Simulation summary

compound & space group & theory & atomic volume [Å3/atom] \\
\hline
Mo$_2$NiPt$_3$ & Pmma, no. 51 & DFT (r2SCAN) & 14 \\